Sc₆Ni₅Ir (Cmmm, no. 65) by r2SCAN -> electron occupation of the 3d subshell per scandium atom 1.9, Sc 3d-band center vs. EF (occupied states) -2.35 eV, electron occupation of the 3d subshell per nickel atom 8.9, Ni 3d-band center vs. EF (occupied states) -2.06 eV, electron occupation of the 5d subshell per iridium atom 8.1, Ir 5d-band center vs. EF (occupied states) -3.18 eV
BiPtF7 (P21/c) by r2SCAN shifted to the HSE06 gap -> refractive index extrapolated to infinite wavelength 1.78, ε_inf 3.16, refractive index at a wavelength of 589 nm 1.82, optical birefringence (λ → ∞) 0.032, optical anisotropy Δn (589 nm) 0.039, reciprocal dispersive power 27
NbWSeS₃ (Pm, no. 6) by r2SCAN+rVV10 -> formation energy from the elements -0.99 eV per atom
YAl₂Ge (P4/mmm, no. 123) by r2SCAN -> D(EF) 0.33 per eV per atom
CoNi₉Ga₂ (P4/mmm, no. 123) by r2SCAN -> plasma frequency 4.15 eV, rms Fermi velocity ⟨v_F²⟩^(1/2) 3.51 ×10⁵ m/s, product of resistivity and mean free path 12.4 ×10⁻¹⁶ Ω m², min. plasma freq. 3.64 eV, maximum Drude plasma frequency 4.38 eV, ρλ product along the best axis 11.0 ×10⁻¹⁶ Ω m²
Li4TiIrO6 (C2) by r2SCAN -> total magnetic moment per atom 0.08 μ_B/atom
Rb2K3F5 (C2/m) by HSE06 -> calculated E_gap 7.56 eV
C₁₉H₁₇N (P2₁, no. 4) by r2SCAN+rVV10 -> elastic stiffness C44 5.8 GPa, elastic stiffness C55 7.2 GPa, elastic stiffness C66 3.1 GPa, elastic stiffness C15 -2.6 GPa, elastic stiffness C25 -1.8 GPa, elastic stiffness C35 -3.9 GPa
ScNi₂Sn (P6₃/mmc, no. 194), 119Sn Mössbauer spectroscopy by r2SCAN -> Sn Mössbauer isomer shift with respect to CaSnO₃ or SnO₂ 1.54 mm/s, electric quadrupole splitting at the tin nucleus -1.65 mm/s, Vzz(Sn) 19.9 ×10²¹ V/m², ηQ(Sn) 0.00
KBiTe₂O₈ (C2/c, no. 15) by r2SCAN shifted to the HSE06 gap -> refractive index for 589 nm light polarised parallel to the b-axis 2.07, refractive index for 589 nm light polarised at an angle of 15° to the a-axis 2.08, refractive index (589 nm, 55° from c) 2.15
CsCeSiSe4 (P212121) by r2SCAN+rVV10 -> energy separation between the spin-up and spin-down valence band maxima 1.08 eV, opposite-spin conduction band edge above the CBM 0.69 eV
Sc6In2BO (Fm-3m) by r2SCAN -> elastic stiffness C11 194 GPa, elastic stiffness C12 44.8 GPa, elastic stiffness C44 75.5 GPa
CdTeF₆ (R3̄, no. 148) by r2SCAN -> m*_DOS (electrons) 2.0 m_0, conduction band effective density of states Nc at 300 K 7.3e+19 cm^-3, CB1–CB2 separation 1.32 eV, valence-band hole effective mass 1.7 m_0, hole DOS mass mdh 4.8 m_0, effective density of states in the valence band at 300 K 2.6e+20 cm^-3
Ta₅Nb₅Ir₂ (C2/m, no. 12) by r2SCAN -> unscreened plasma energy of the conduction electrons 4.29 eV, smallest principal Drude plasma energy ħω_p 4.13 eV, lowest-energy plasmon 22.72 eV, −Re(ε)/Im(ε) at a wavelength of 633 nm 0.30, absorptance averaged over the solar spectrum in the opaque limit 33 %, luminous transmittance of a 10 nm thick film 17 %
ThRh₄B₄ (P4₂/nmc, no. 137) by r2SCAN -> V/N 12.1 Å3/atom
Zr₃Co₂In₃ (P6̄2m, no. 189) by r2SCAN -> V/N 19.1 Å3/atom